Calculated properties

ScCl2 on the mixed aluminum/scandium-terminated Al3Sc (111) surface was studied in rev-vdW-DF2, where its minimum adsorbate–surface Sc–Al distance equals 2.70 Å, its shortest Sc_ads–Sc_surf distance equals 3.58 Å, its minimum adsorbate–surface Cl–Sc distance equals 2.63 Å and its d_Sc–Cl of the adsorbed species equals 2.44 Å.